Computed values

When a 2D slab of Se1 Te1 Zr1 (space group P3m1, No. 156) (thickness of 3 layers) is calculated with LDA (remark: doubtful), the electron work function is 5.3 eV. When the (010) Co1 Cu1 Ti2 surface (space group P21/m, No. 11) (4.5 Å thick film) is calculated with PBEsol, the electron work function is 3.2 eV. We ran r2SCAN on a (110) film of Ta (about 14 Å thick) and found that its electron work function is 4.9 eV. We ran PBE on the (010) surface of Ta2AsP (space group Imm2) (6.8 Å film) and found that its electron work function is 4.7 eV. We ran PBEsol on a (100)-oriented film of Pd3 Pt2 (approx. thickness: 8 Å, orientation: {211} (parent cubic basis)) and found that its electron work function is 5.3 eV. When the (010) surface plane of S phase (MgCuAl2) (9.2 Å thick film) is calculated with PBEsol, the electron work function is 3.7 eV. When a 2D slab of As1 Fe2 P1 Te6 is calculated with SCAN (remark: doubtful), the electron work function is 4.3 eV. When the (010) ordered Ta0.5Nb0.5As0.5P0.5 surface (space group Imm2, No. 44) (5.1 Å thick film) is calculated with r2SCAN, the electron work function is 4.5 eV.